DFT results

reaction Ru(CH2CHCH2)2(cod)* → Ru(cyclo[CCH2CH2CHCHCH2CH2CH])(CH2CHCH2)2* + H* on Ru(0001) precovered with 7.5 CO per nm², 1.59 nm² cell, cod: 1,5-cyclooctadiene / RPBE//rev-vdW-DF2 (remark: the barrier may be too high, as the path starts above the reactants' lowest state; the clean surface's value is doubtful) / ΔEa,app (covered − clean), with gas-phase reference states 2.42 eV